Calculated properties

Q: What does r2SCAN meta-GGA give for KLu₂NbO₆ (#12) (remark: doubtful)?
A: The directionally averaged hole effective mass (harmonic mean) is 1.966 m0.